| compound | case | method | remark | local moment on the Be atom at the top of the lowest migration barrier [μB] | dNN(Be) at the saddle point of the lowest-barrier hop [Å] |
|---|---|---|---|---|---|
| Be atom dissolved interstitially in amorphous TaB2 | relaxation started from the biggest holes in the network, averaged over sites | r²SCAN | a learned potential made the glass | 0 | 1.82 |